Simulation summary

According to HSE06, Zr$_{\mathrm{Hf}}$ in magnesium hafnium tin oxide (Mg$_2$HfSnO$_6$) (space group R3) (1 in 4) has an energy of substitution of 0.19 eV.
At the PBEsol level, Te$_{\mathrm{S}}$ in calcium silver gallium sulfide (CaAg$_2$GaS$_4$) (space group I$\bar{4}$2m) (1 in 16) shows an energy of substitution of 0.85 eV.
According to HSE06, N$_{\mathrm{C}}$ in YScCS (space group R3m) (1 in 13) (remark: doubtful: it includes the strain energy of another functional's geometry) has an energy of substitution of -2.60 eV.
According to MS0, Hf$_{\mathrm{Sn}}$ in strontium tin oxide (Sr$_2$SnO$_4$) (space group P4$_2$/ncm) (1 in 4) (remark: doubtful: it includes the strain energy of another functional's geometry) has an energy of substitution of -5.70 eV.
At the PBEsol level, Cr$_{\mathrm{Mo}}$ in molybdenum nitride (MoN) (space group P3m1) (1 in 18) shows an energy of substitution of -0.30 eV.
At the PBEsol level, Ti$_{\mathrm{Y}}$ in Y-Rh-Pd-Ga compound Y$_2$Rh$_3$PdGa$_4$ (space group C222) (1 in 6) shows an energy of substitution of 2.32 eV.
At the r2SCAN level, Ba$_{\mathrm{Ca}}$ (next to 5 Ca, 8 Mg and 1 Sc) in Ca-Mg-Sc compound Ca$_3$Mg$_4$Sc (space group P4/mmm) (1 in 12) (remark: doubtful: it includes the strain energy of another functional's geometry) shows an energy of substitution of 0.28 eV.
At the r2SCAN level, Sr substituting for Ti in δ′-Ti2N (space group I41/amd) (1 in 20) shows an energy of substitution of 4.34 eV.
At the r2SCAN level, Br substituting for I (next to 2 In, 3 Rb and 1 Tl) in Rb2TlInI4 (space group P2/m) (1 in 16) shows an energy of substitution of -0.37 eV.
At the r2SCAN+SOC level, Pd substituting for Cu in Cu2GeTe3 (space group Cm) (1 in 10) (remark: doubtful: it includes the strain energy of another functional's geometry) shows an energy of substitution of 0.07 eV.
At the HSE06 level, S$_{\mathrm{P}}$ (9-fold site) in calcium ruthenium phosphide (CaRu$_6$P$_4$) (space group P$\bar{6}$m2) (1 in 12) shows an energy of substitution of 1.65 eV.
At the PET-OMat-S (machine-learned potential) level, Zn$_{\mathrm{Al}}$ (next to 6 Al, 3 Cu and 3 Ti) in Ti-Cu-Al compound Ti$_2$CuAl (space group P3m1) (1 in 8) shows an energy of substitution of 0.43 eV.
At the r2SCAN level, As$_{\mathrm{Cu}}$ in stannite-type Cu$_2$HgSnS$_4$ (1 in 8) shows an energy of substitution of 2.61 eV.
At the PBEsol level, Ti substituting for Ta (next to 8 Mo and 6 Ta) in Ta3Mo5 (space group I4mm) (1 in 12) shows an energy of substitution of 0.05 eV.
At the PET-OMat-S (machine-learned potential) level, Mg$_{\mathrm{In}}$ in Ti-In compound Ti$_2$In (space group Cmcm) (1 in 12) shows an energy of substitution of 0.87 eV.
At the r2SCAN+D3(BJ) level, Pb substituting for Sb in SbAs3Te6 (space group P21/m) (1 in 4) shows an energy of substitution of -0.34 eV.